According to DFT (PBEsol), SrAgIn [Imm2] has a formation energy from the elements of -0.41 eV/atom.
At the r2SCAN meta-GGA level, ordered Ca$_2$Al$_{0.5}$Ga$_{1.5}$O$_5$ [Fmm2] shows a formation energy from the elements of -2.78 eV/atom.
According to HSE06 hybrid DFT, AuCu$_2$Sn [P3m1] (remark: doubtful: it includes the strain energy of another functional's geometry) has a formation energy from the elements of 0.20 eV/atom.
At the SOGGA level, Y$_2$Ni$_2$Sn [Immm] (remark: doubtful: it includes the strain energy of another functional's geometry) shows a formation energy from the elements of -0.62 eV/atom.
According to optB88-vdW, ordered In$_{0.25}$Ga$_{0.625}$Al$_{0.125}$As [P3m1] (remark: doubtful: it includes the strain energy of another functional's geometry) has a formation energy from the elements of -0.29 eV/atom.
According to r²SCAN+rVV10, CrCdGaF$_6$ [P312] has a formation energy from the elements of -2.52 eV/atom.
According to r²SCAN+rVV10, Ir$_2$CuAl [P4mm] has a formation energy from the elements of -0.24 eV/atom.
According to PET-MAD-S 1.6 (machine-learned potential), Cs2NaInI4 [P2/m] has a formation energy from the elements of -1.47 eV/atom.